Simulation summary

Calculations on the reaction Hf(MeCp)2Me2 → C14H19Hf* + H* (by C-H scission; Hf(MeCp)2Me2 = dimethylbis(methylcyclopentadienyl)hafnium) on Cu(111) (clean surface) (A = 1.48 nm², P = 10 Pa) with transition-state theory on rev-vdW-DF2//r²SCAN+rVV10 (remark: this method missed its lab check on sticking probabilities) yield an Arrhenius activation energy of the reaction from the adsorbed state at 250 °C of 1.24 eV, a decadic logarithm of the rate coefficient in s⁻¹ for reaction out of the adsorbed state at 250 °C of 0.8, a log10 of the back-reaction rate constant in s⁻¹ at 250 °C of 6.2 and a log10 of the reaction probability per impingement at T = 250 °C of -8.7.
Calculations on the reaction MoCl5 → MoCl4* + Cl* at a full inhibitor layer of 1,3-diisopropylimidazol-2-ylidene (bound by IiPr → C9H15N2* + ½ H2; 1.7 per nm²), less one molecule per cell, on clean TiN(100) surface (A = 1.78 nm², P = 10 Pa) with transition-state theory on r²SCAN+rVV10 (remark: not checked against measurements; its electronic state is in doubt; with estimated vibrations) yield an Arrhenius activation energy of the reaction from the adsorbed state at 400 °C of 0.92 eV, a log10 of the prefactor of the reaction from the adsorbed state in s⁻¹ at 400 °C of 13.2, a decadic logarithm of the rate coefficient in s⁻¹ for reaction out of the adsorbed state at 400 °C of 6.4, a log10 of the back-reaction rate constant in s⁻¹ at 400 °C of 5.6 and a lg(r_f / s⁻¹) per site, reverse reaction excluded, T = 400 °C of 4.1.
Calculations on the reaction O-H* + SiH2I2 → O-SiH2I* + HI at a full inhibitor layer of (dimethylamino)trimethylsilane (bound by SiMe3(NMe2) + H* → SiC3H9* + C2H7N; 2.8 per nm²), less one molecule per cell, on amorphous SiO2 with 4.1 OH/nm² (A = 1.45 nm², P = 10 Pa) with transition-state theory on ωB97M-V//r²SCAN+rVV10 (remark: not checked against measurements; from a constrained structure, not a true saddle; one patch of a glass that a learned potential made; the slab has a lower form; with estimated vibrations) yield an Arrhenius activation energy of the reaction from the adsorbed state at 400 °C of 0.84 eV, a decadic logarithm of the rate coefficient in s⁻¹ for reaction out of the adsorbed state at 400 °C of 5.7, a log10 of the back-reaction rate constant in s⁻¹ at 400 °C of 4.9 and a log10 of the reaction probability per impingement at T = 400 °C of -7.7.
With transition-state theory on rev-vdW-DF2//r²SCAN+rVV10, we obtain for the reaction HfI4 → HfI3* + I* at a full inhibitor layer of pyridine (bound by pyridine → C5H4N* + ½ H2; 4.7 per nm²), less one molecule per cell, on W(110) (clean surface) (A = 1.48 nm², P = 10 Pa) (remark: not checked against measurements; from a constrained structure, not a true saddle; the inhibitors move aside, over an unknown barrier; the rate leaves out the wait in a deeper state, so may be far too fast; the top may be a constrained point on the way into the layer; with estimated vibrations) an Arrhenius activation energy of the reaction from the adsorbed state at 250 °C of 0.26 eV and a decadic logarithm of the rate coefficient in s⁻¹ for reaction out of the adsorbed state at 250 °C of 10.6.